[r2SCAN, against HSE06's band edges] gallium mononitride (GaN) in Pbca, No. 61, C-on-N substitution (C_N): acceptor transition level of the dopant relative to the valence-band maximum = 1.01 eV, deepest defect energy level (above the VBM or below the CBM, whichever is closer) = 1.01 eV
[r2SCAN, against HSE06's band edges] SnB2O4 in Pbcn, No. 60, Be-on-B substitution (Be_B): acceptor transition level of the dopant relative to the valence-band maximum = 0.52 eV, deepest defect energy level (above the VBM or below the CBM, whichever is closer) = 0.52 eV
[r2SCAN, against HSE06's band edges] TaRhSr2O6 in P2_1/c, No. 14, Na-on-Sr substitution (Na_Sr): acceptor transition level of the dopant relative to the valence-band maximum = 0.40 eV, deepest defect energy level (above the VBM or below the CBM, whichever is closer) = 0.40 eV
[r2SCAN, against HSE06's band edges] TaGaAgLaO6 in P2_1, No. 4, Zn-on-Ga substitution (Zn_Ga): acceptor transition level of the dopant relative to the valence-band maximum = 0.95 eV, deepest defect energy level (above the VBM or below the CBM, whichever is closer) = 0.95 eV
[r2SCAN+rVV10, against HSE06's band edges] AlAgSeS in P1, No. 1, Be-on-Al substitution (Be_Al): acceptor transition level of the dopant relative to the valence-band maximum = 0.55 eV, deepest defect energy level (above the VBM or below the CBM, whichever is closer) = 0.55 eV
[r2SCAN, against HSE06's band edges] Al6Sr4O12Te in I-43m, No. 217, N-on-O substitution (N_O): acceptor transition level of the dopant relative to the valence-band maximum = 1.21 eV, deepest defect energy level (above the VBM or below the CBM, whichever is closer) = 1.21 eV
[r2SCAN, against HSE06's band edges] Ga7Li3Ge6N16 in P6_3, No. 173, C-on-N substitution (C_N): acceptor transition level of the dopant relative to the valence-band maximum = 0.46 eV, deepest defect energy level (above the VBM or below the CBM, whichever is closer) = 0.46 eV
[r2SCAN+rVV10, against HSE06's band edges] Bi5La3O8I4Br4 in Cmm2, No. 35, Pb-on-Bi substitution (Pb_Bi): acceptor transition level of the dopant relative to the valence-band maximum = 0.19 eV, deepest defect energy level (above the VBM or below the CBM, whichever is closer) = 0.19 eV
[r2SCAN+rVV10, against HSE06's band edges] Bi5Y3O8I8 in Cmm2, No. 35, Pb-on-Bi substitution (Pb_Bi): acceptor transition level of the dopant relative to the valence-band maximum = 0.40 eV, deepest defect energy level (above the VBM or below the CBM, whichever is closer) = 0.40 eV
[r2SCAN, against HSE06's band edges] TlIrSrH6 in F-43m, No. 216, Na-on-Sr substitution (Na_Sr): acceptor transition level of the dopant relative to the valence-band maximum = 1.11 eV, deepest defect energy level (above the VBM or below the CBM, whichever is closer) = 1.11 eV
[r2SCAN, against HSE06's band edges] Sr3B2N4 in Cmmm, No. 65, Na-on-Sr substitution (Na_Sr): acceptor transition level of the dopant relative to the valence-band maximum = 0.43 eV, deepest defect energy level (above the VBM or below the CBM, whichever is closer) = 0.43 eV
[r2SCAN, against HSE06's band edges] Ga2ZnGeN4 in Pmn2_1, No. 31, Mg-on-Ga substitution (Mg_Ga): acceptor transition level of the dopant relative to the valence-band maximum = 0.31 eV, deepest defect energy level (above the VBM or below the CBM, whichever is closer) = 0.31 eV